Calculated properties

With HSE06 with spin-orbit coupling, we obtain for Ag2HgSiSe3S (P1) a calculated band gap of 1.69 eV.
With r2SCAN, we obtain for GdScO2 (R-3m) a calculated band gap of 0.50 eV.
With HSE06, we obtain for Sr7Al12TaO24Se2 (P1) a calculated band gap of 2.06 eV.
With r2SCAN, we obtain for Cu2GeSeS2 (Cmc21) a calculated band gap of 0.50 eV.
Calculations on Lu15BiO16Se8 (Cm) with r2SCANh yield a calculated band gap of 3.10 eV.
Calculations on Cu2MgSnSe4 (I-4) with HSE06 yield a calculated band gap of 1.00 eV.
With r2SCANh, we obtain for LiCu15Cd8Si8Se24S8 (P1) a calculated band gap of 1.65 eV.
With HSE06, we obtain for AgIn2AsTe2 (I-4m2) a calculated band gap of 0.52 eV.
With PBE0, we obtain for BaSr3O4 (Pm-3m) a calculated band gap of 4.65 eV.
With r2SCAN, we obtain for Ca3Zn2Sn3 (Cmcm) a calculated band gap of 0.00 eV.
With r2SCAN, we obtain for PrZn8Ti7F48 (R-3) (remark: 4f levels left out) a calculated band gap of 0.00 eV.
With r2SCAN, we obtain for Ca24Hf3IrO32 (Pm-3m) a calculated band gap of 0.59 eV.
With r2SCAN+rVV10, we obtain for La2ZnAs4 (I-4m2) a calculated band gap of 0.00 eV.
With r2SCAN, we obtain for UPtZn (Pnma) (no spin) a calculated band gap of 0.00 eV.
With HSE06, we obtain for Y5AgTe4 (I4/m) a calculated band gap of 0.00 eV.
When ZnTe (F-43m) is measured, the band gap is 2.26 eV (298 K). With G0W0 with spin-orbit coupling, we obtain for zinc telluride (ZnTe) (P6222) a calculated band gap of 1.43 eV.
With HSE06, we obtain for BiMoO4 (Cmcm) a calculated band gap of 0.00 eV.
Calculations on LiIr (P-6m2) with r2SCAN yield a calculated band gap of 0.00 eV.
In experiments on AlF3 (R-3c), the band gap is 11.0 eV (approximate value). Calculations on hexagonal tungsten bronze-type aluminium trifluoride with r2SCAN yield a calculated band gap of 8.91 eV.
With HSE06, we obtain for SrAl2As2 (P63/mmc) a calculated band gap of 0.67 eV.
Experimentally, Pd2ZrIn (Heusler, Fm-3m) has a band gap of 0 eV (a metal, no gap). Calculations on Heusler Pd2ZrIn (no spin) with r2SCAN yield a calculated band gap of 0.00 eV.
With HSE06+D3, we obtain for CuAl5Te8 (P-42m) a calculated band gap of 1.52 eV.
Calculations on Y7Pd8AuBi8 (F-43m) with HSE06 yield a calculated band gap of 0.00 eV.
With r2SCAN+rVV10, we obtain for Lu2B4O9 (P-1) a calculated band gap of 6.45 eV.
With HSE06, we obtain for MgScAlO4 (C2/m) a calculated band gap of 6.06 eV.
With r2SCANh, we obtain for CuGa5Se8 (P-42m) a calculated band gap of 1.44 eV.
With G0W0 with spin-orbit coupling, we obtain for ZrMo2O8 (C2/m) a calculated band gap of 4.85 eV.
With HSE06, we obtain for YNbN2 (Pnma) a calculated band gap of 0.00 eV.
With HSE06, we obtain for potassium tellurate(IV) (K2TeO3) (P-3) a calculated band gap of 4.76 eV.
With r2SCAN+rVV10, we obtain for ZrTiAs (Pnma) (no spin) a calculated band gap of 0.00 eV.
Calculations on La2Al7 (P-3m1) with r2SCAN yield a calculated band gap of 0.00 eV.
With HSE06, we obtain for AuInI4 (I-4) a calculated band gap of 2.38 eV.